Calculated properties

CoCu₂Al₃ (P3m1), neutral Co_Al center (next to 9 Al and 3 Co), 54 atoms per supercell, pure elements as reference
functional: MACE-MPA-0 (machine-learned potential)
formation energy E_f: -0.19 eV

CeMo₂CSi₂ (P4/mmm), neutral V_Ce center, 24 atoms per supercell, pure elements as reference
functional: rVV10
remark: doubtful: it includes the strain energy of another functional's geometry
formation energy E_f: 4.46 eV